Computed values

Q: What does HSE06 give for a pair made of a gallium-site vacancy and an aluminum dopant on a gallium site (VGa–AlGa) in ZnGaInO₄ (P2/m) (with its cations ordered, net spin 1 μB at charge -2 and 0 μB at charge -3, in a metastable form at charge -3) (remark: such energies were too low in their lab check)?
A: The vertical optical ionization energy, electron to the conduction band, initial charge state -3 is 2.17 eV and the photon energy of vertical emission on hole capture at charge -3, if radiative is 0.84 eV.

Task: estimate the r²SCAN+rVV10//rev-vdW-DF2 result for the reaction Al(N(CH3)2)2Br* → Al(N(CH3)2)Br* + N(CH3)2* on Al-terminated D023-ZrAl3(110) (remark: this method puts whole depositions too far uphill).
Answer: reaction energy at infinite separation of the adsorbed species -0.33 eV

Task: estimate the HSE06 ΔSCF on r²SCAN+rVV10 geometries result for a W atom (bonded to 6 F, and to O of the surface) of intact adsorbed WF6 on bare m-ZrO₂(1̄11) surface (coverage 0.75 per nm²) (remark: its lab check passed, but had no case like this; its calibration, in a metal, may not carry over; at best metastable, as a reacted form is lower; less sure, as electrons probably drifted into a level that the hole pulls down; functionals disagree widely; less sure for a transition metal in a compound).
Answer: W 4f7/2 core-level binding energy (CLBE, from the surface's pre-adsorption vacuum level, aligned to one measured peak) 43.38 eV

Q: What does DD-r²SCAN give for a pair made of a magnesium dopant on a silicon site and a fluorine dopant on a carbon site (MgSi–FC) in 4H-SiC (P6₃mc) (in its lowest form at each charge) (remark: not checked against measurements)?
A: The V_rel (q = -1, EF = VBM) is 10.4 Å3, the ΔV_rel (q = -1, EF = EC) is 9.9 Å3, the rate of change of the formation energy with equibiaxial tensile strain in (001), charge -1, Fermi level at the top of the valence band is -71 meV/%, the rate of change of the formation energy with uniaxial-stress tensile strain along [100], q = -1, Fermi energy at the valence band edge, lowest value over orientations is -66 meV/% and the max. dE_f/dε over orientations (uniaxial stress ∥ [100], tensile ε > 0, q = -1, EF = E_VBM) is 46 meV/%.

Task: estimate the HSE06 ΔSCF on r²SCAN geometries result for an O atom (of a hydroxyl; neighbours Ga at 1.98 Å (which has 5 O), In at 2.11 Å (4 O); H at 0.984 Å; 0.98 Å from the defect) at interstitial H (charge -1; as a hydroxyl; nearest metals Ga at 2.4 Å, In at 2.6 Å, Ga at 2.6 Å, Ga at 2.9 Å and In at 3.2 Å) in amorphous In-Ga oxide (In:Ga = 1:5) (remark: a learned potential made the glass; metals trap two of the electrons, and in HSE06 such forms are almost never as stable as charge +1; includes a lasting rearrangement of the glass; without the cell's charged background, about 0.2 eV higher per unit of positive charge).
Answer: core-electron binding energy shift ΔCEBE of O 1s from the O mean in the defect-free film 0.14 eV

Task: estimate the r2SCAN result for a Ga atom (bonded to 4 O at 1.84 to 1.90 Å) in amorphous InGaZnO_x (In/Ga/Zn molar ratio 1/1/4) (defect-free, quenched sample 6) (remark: such values missed their lab check; a learned potential made the glass).
Answer: ⁷¹Ga quadrupole coupling constant (C_Q) 16.4 MHz and EFG asymmetry parameter η 0.63

Q: What does PW6B95-D3(BJ)//ωB97X-D3(BJ) give for the reactant complex of the gas-phase ligand exchange Hf(N(CH3)2)3Cp + Al(CH3)3 → Hf(N(CH3)2)2(CH3)Cp + Al(N(CH3)2)(CH3)2 (singlet) (remark: not checked against measurements)?
A: The ΔH_298 with respect to the isolated reactants is -102.7 kJ/mol.

Q: What does ωB97M-V/SMD//B3LYP-D4 give for the formation of SiH₃(NH₂) and SiF₂(OOH)(NHSiH₃) from SiF₂(NHSiH₃)₂ and H₂O₂ in aqueous solution (undissociated molecules at 1 mol/L in pure water, no explicit solvent) (remark: checked against only a few measurements)?
A: The ΔG_rxn at 25 °C is -0.6 kJ/mol and the ΔE_elec of reaction is 5.6 kJ/mol.

Task: estimate the HSE06 result for a silver dopant on an aluminum site (AgAl) in wurtzite AlN (charge -1, spin 1/2, about C3v symmetry, nucleus: N with 4 Al at 1.91 Å, 5.19 Å from the atom with the most spin).
Answer: isotropic ¹⁴N hfcc 6.28 MHz, dipolar hyperfine coupling T of ¹⁴N (A∥ = A_iso + 2T) 1.39 MHz, e²Qq/h (¹⁴N) 0.19 MHz, EFG asymmetry parameter η 0.00, N↑ − N↓ in the atom's Voronoi cell 0.027 electrons and atomic s spin population ρs (PAW sphere) 0.002 electrons

Task: estimate the transition-state theory on RPBE with r²SCAN+rVV10's prefactor result for a single In adatom on bare CoSi2(111), ending in a Si-Co-Si trilayer (remark: the same calculation in r2SCAN+rVV10 missed its lab check on barriers; the saddle is unconfirmed).
Answer: surface-diffusion hop rate per path, lowest-barrier direction, 25 °C 4.8e+06 s⁻¹, surface-diffusion hop rate per path, lowest-barrier direction, 100 °C 7e+07 s⁻¹, surface-diffusion hop rate per path, lowest-barrier direction, 250 °C 1.5e+09 s⁻¹ and surface-diffusion hop rate per path, lowest-barrier direction, 400 °C 7.8e+09 s⁻¹

Task: estimate the HISS + one-dimensional multiphonon theory with HSE06 coupling result for a chlorine dopant on an oxygen site (ClO) in Cu₂O (Pn3̄m) (net spin 1 μB at charge 0 and 0 μB at charge -1, in a metastable form at charge -1) (remark: it has rearranged away from the named sites; one charge is never the lowest (negative U); such values missed their lab check badly, and real capture can be far faster).
Answer: direct MPE electron capture cross section at 300 K (initial charge 0) 3.8e-18 cm²

Task: estimate the HISS result for a near-interface Ga dangling bond (3 × N back bonds) with NH₂ added, Si₃N₄ on polar GaN faces (0.6 Å into the GaN from interface 1, the Ga face, (0001), of GaN against Si3N4) (remark: one site in one model; the site was built around H, so may be tight; a lower structure may be missing; the passivant also bonds to other atoms; its depth differs with its charge; not checked against measurements).
Answer: reaction energy for passivation exchanging atoms with gas-phase N₂ and H₂, Fermi level at mid-gap of GaN, exothermic negative -2.28 eV and ΔEr of passivation by NH₃ releasing 1/2 H₂ (ΔEr < 0 exothermic), EF = midgap of GaN -1.05 eV

Task: estimate the PBEsol ΔSCF on HSE06 geometries result for an O atom (bonded to 2 Si at 1.72 to 1.73 Å and 1 In at 2.19 Å; 4.6 Å from the defect's centre; 0.3 Å into the amorphous SiO2 from the interface) at an O vacancy (charge +2; 2.9 Å into the amorphous SiO2 from the interface) in a stack of a-SiO₂/a-InGaZnO₄ stack (model 2) (remark: atoms' shifts narrowly missed their lab check; one small model of the interface; includes a wider rearrangement of the stack; atoms move off their sites; includes this model's interface dipole; not converged with the cell's size).
Answer: O 1s XPS peak shift toward higher binding energy from the average position inside the amorphous InGaZnO₄ before the defect is introduced 3.16 eV and initial-state contribution to the O 1s core-level shift relative to the mean line position inside defect-free amorphous InGaZnO₄ 2.21 eV

Q: What does r²SCAN+rVV10 give for the SrO-terminated, hydroxylated and reconstructed tetragonal SrTiO₃(001) surface with two-Sr-bridging OH and lattice OH, after exchanging 0.8 OH per nm² for Br (1.21 nm² cell)?
A: The number of broken back bonds per cell is 0.

Task: estimate the r²SCAN-D4//ωB97X-D3(BJ) result for gaseous Mo(CH3O)2Cl2 (remark: the singlet is spin-contaminated, so the true gap may be twice this).
Answer: singlet–triplet gap (ES − ET) 41.2 kJ/mol

Task: estimate the TASK result for substitutional iron (Fe_In) near the interface in an amorphous HfO₂-on-In₂O₃ stack, both layers amorphous (3.0 Å into the amorphous In2O3 from interface 1) (remark: one site in one model; the glass itself may hold the carrier; includes a wider rearrangement of the stack; involves a charge at which the stack's own anions bond to each other).
Answer: Et − Ev (+3/+2), a-In₂O₃ 0.81 eV, Et − Ev (+3/+1), a-In₂O₃ 0.92 eV and Et − Ev (+2/0), a-In₂O₃ 0.96 eV